Calculated properties

Within r2SCAN+rVV10, Rb3UPu2Te6 (space group C2/m) is found to have a Pu 5f orbital occupancy per atom of 5.4, a mean energy of the filled plutonium 5f states measured from the valence band edge of -1.09 eV, a Te 5s orbital occupancy per atom of 1.7, a mean energy of the filled tellurium 5s states measured from the valence band edge of -10.77 eV, a Te 5p orbital occupancy per atom of 4.7 and a mean energy of the filled tellurium 5p states measured from the valence band edge of -2.42 eV.
BaSr2RhO6 (space group P21/c, No. 14) was studied in r2SCAN meta-GGA, where its Ba 5p orbital occupancy per atom equals 5.8, its mean energy of the filled barium 5p states measured from the valence band edge equals -10.81 eV, its Rh 4d orbital occupancy per atom equals 6.4, its mean energy of the filled rhodium 4d states measured from the valence band edge equals -4.69 eV, its O 2p orbital occupancy per atom equals 5.1 and its mean energy of the filled oxygen 2p states measured from the valence band edge equals -1.81 eV.
C5H3BrO2 (space group Pna21, No. 33) was studied in r2SCAN+rVV10, where its C 2p orbital occupancy per atom equals 2.6, its mean energy of the filled carbon 2p states measured from the valence band edge equals -5.51 eV, its H 1s orbital occupancy per atom equals 0.7, its mean energy of the filled hydrogen 1s states measured from the valence band edge equals -6.28 eV, its O 2p orbital occupancy per atom equals 4.4 and its mean energy of the filled oxygen 2p states measured from the valence band edge equals -4.33 eV.
Within r2SCAN+rVV10, MoRe2Te4 (space group P1, No. 1) is found to have a Mo 4d orbital occupancy per atom of 5.3, a mean energy of the filled molybdenum 4d states measured from the valence band edge of -2.75 eV, a Re 5d orbital occupancy per atom of 6.0, a mean energy of the filled rhenium 5d states measured from the valence band edge of -3.17 eV, a Te 5s orbital occupancy per atom of 1.8 and a mean energy of the filled tellurium 5s states measured from the valence band edge of -11.55 eV.
Within r2SCAN+rVV10, C16H16N2O4S (space group P21, No. 4) is found to have a C 2p orbital occupancy per atom of 2.8, a mean energy of the filled carbon 2p states measured from the valence band edge of -4.55 eV, a H 1s orbital occupancy per atom of 0.7, a mean energy of the filled hydrogen 1s states measured from the valence band edge of -5.41 eV, an O 2p orbital occupancy per atom of 4.6 and a mean energy of the filled oxygen 2p states measured from the valence band edge of -3.23 eV.
Fr2NaBiBr6 (space group Fm-3m, No. 225) was studied in r2SCAN+rVV10, where its Bi 6s orbital occupancy per atom equals 2.0, its mean energy of the filled bismuth 6s states measured from the valence band edge equals -9.14 eV, its Bi 6p orbital occupancy per atom equals 2.0, its Br 4p orbital occupancy per atom equals 5.6 and its mean energy of the filled bromine 4p states measured from the valence band edge equals -1.21 eV.
Within r2SCAN meta-GGA, ordered W0.75Mo0.25Fe2 (space group P3m1, No. 156) is found to have a W 5d orbital occupancy per atom of 5.1, a DOS-weighted average of E − E_F over occupied W 5d states of -2.64 eV, a Mo 4d orbital occupancy per atom of 5.4, a DOS-weighted average of E − E_F over occupied Mo 4d states of -2.48 eV, a Fe 3d orbital occupancy per atom of 6.7 and a DOS-weighted average of E − E_F over occupied Fe 3d states of -2.83 eV.
Within r2SCAN meta-GGA, YMg4In2 (space group P42/mnm, No. 136) is found to have an Y 4d orbital occupancy per atom of 2.1, a DOS-weighted average of E − E_F over occupied Y 4d states of -1.57 eV, an In 5s orbital occupancy per atom of 1.5, a DOS-weighted average of E − E_F over occupied In 5s states of -5.94 eV, an In 5p orbital occupancy per atom of 3.5 and a DOS-weighted average of E − E_F over occupied In 5p states of -2.16 eV.
Sr2PdPt4Ga3 (space group P-4m2, No. 115) was studied in r2SCAN meta-GGA, where its Ga 4p orbital occupancy per atom equals 2.3 and its DOS-weighted average of E − E_F over occupied Ga 4p states equals -3.47 eV.
Fe3Sb(PO4)4 (space group Pm, No. 6) was studied in r2SCAN+U, where its P 3p orbital occupancy per atom equals 1.0, its DOS-weighted average of E − E_F over occupied P 3p states equals -7.26 eV, its O 2p orbital occupancy per atom equals 5.0 and its DOS-weighted average of E − E_F over occupied O 2p states equals -5.14 eV.
Mg3IrAg2 (space group Cmmm, No. 65) was studied in r2SCAN meta-GGA, where its Ir 5d orbital occupancy per atom equals 8.7, its DOS-weighted average of E − E_F over occupied Ir 5d states equals -2.27 eV, its Ag 4d orbital occupancy per atom equals 9.9 and its DOS-weighted average of E − E_F over occupied Ag 4d states equals -5.45 eV.
Within r2SCAN+rVV10, CH5S (space group Cc, No. 9) is found to have a C 2p orbital occupancy per atom of 3.6, a DOS-weighted average of E − E_F over occupied C 2p states of -5.20 eV, a H 1s orbital occupancy per atom of 0.6, a DOS-weighted average of E − E_F over occupied H 1s states of -5.32 eV, a S 3p orbital occupancy per atom of 4.3 and a DOS-weighted average of E − E_F over occupied S 3p states of -4.10 eV.
Within r2SCAN meta-GGA, SrRhSn3 (space group I4mm, No. 107) is found to have a Rh 4d orbital occupancy per atom of 8.6, a DOS-weighted average of E − E_F over occupied Rh 4d states of -2.45 eV, a Sn 5s orbital occupancy per atom of 1.5, a DOS-weighted average of E − E_F over occupied Sn 5s states of -7.21 eV, a Sn 5p orbital occupancy per atom of 2.8 and a DOS-weighted average of E − E_F over occupied Sn 5p states of -2.79 eV.
Sc4AsP2S (space group P2/m, No. 10) was studied in r2SCAN meta-GGA, where its Sc 3d orbital occupancy per atom equals 1.8, its DOS-weighted average of E − E_F over occupied Sc 3d states equals -3.32 eV, its As 4s orbital occupancy per atom equals 1.6, its DOS-weighted average of E − E_F over occupied As 4s states equals -11.29 eV, its As 4p orbital occupancy per atom equals 4.1 and its DOS-weighted average of E − E_F over occupied As 4p states equals -3.10 eV.
Within r2SCAN meta-GGA, Sc2MoGe2 (space group P4/mbm, No. 127) is found to have a Sc 3d orbital occupancy per atom of 1.9, a DOS-weighted average of E − E_F over occupied Sc 3d states of -1.90 eV, a Mo 4d orbital occupancy per atom of 5.3, a DOS-weighted average of E − E_F over occupied Mo 4d states of -1.65 eV, a Ge 4s orbital occupancy per atom of 1.3 and a DOS-weighted average of E − E_F over occupied Ge 4s states of -8.96 eV.
Within r2SCAN meta-GGA, K2MoI4O14 (space group C2/c, No. 15) is found to have a K 3p orbital occupancy per atom of 6.0, a mean energy of the filled potassium 3p states measured from the valence band edge of -10.78 eV, a Mo 4d orbital occupancy per atom of 3.4, a mean energy of the filled molybdenum 4d states measured from the valence band edge of -3.89 eV, an I 5p orbital occupancy per atom of 2.2 and a mean energy of the filled iodine 5p states measured from the valence band edge of -4.82 eV.